DFT results

crystal, space group, system, functional, result
FeS2I, C2/m, +1.5% biaxial strain in the (001) plane, DFT-PBEsol, distance from Fe to its farthest first-shell neighbor 2.276 Å; lattice strain Δd/d0 of the (001) planes -0.872 %
Co4Cu3Fe, Pmmm, (100)-plane biaxial strain: +3%, DFT-PBEsol, distance from Fe to its farthest first-shell neighbor 2.560 Å; lattice strain Δd/d0 of the (100) planes -4.331 %
FeSi2, Cmce, at 6 GPa, DFT-HSE06, distance from Fe to its farthest first-shell neighbor 2.389 Å; relative change in volume ΔV/V0 -2.731 %
BCo2Fe, Pnma, (010)-plane biaxial strain: +2.4%, DFT-r2SCAN, distance from Fe to its farthest first-shell neighbor 2.199 Å; lattice strain Δd/d0 of the (010) planes -2.075 %
Ag2FeS4Sn, Fmm2, (001)-plane biaxial strain: +1%, DFT-PBEsol, distance from Fe to its farthest first-shell neighbor 2.255 Å; lattice strain Δd/d0 of the (001) planes -1.374 %